First-principles data

When Ru4Cr (space group I4/m, #87) is calculated with SevenNet-l3i5 (machine-learned potential), the elastic stiffness constant C44 is 131.5 GPa, the Poisson's ratio νH in the Hill approximation is 0.359, the polycrystalline longitudinal elastic wave velocity vl is 6.148 km s⁻¹, the polycrystalline transverse sound velocity is 2.882 km s⁻¹ and the Debye temperature from elastic wave velocities is 403.2 K.
When Ca3N2 (space group P63/mmc, #194) is calculated with PET-OMAD-S (machine-learned potential), the elastic stiffness constant C44 is 42.51 GPa, the Poisson's ratio νH in the Hill approximation is 0.301, the polycrystalline longitudinal elastic wave velocity vl is 6.545 km s⁻¹, the polycrystalline transverse sound velocity is 3.491 km s⁻¹ and the Debye temperature from elastic wave velocities is 438.4 K.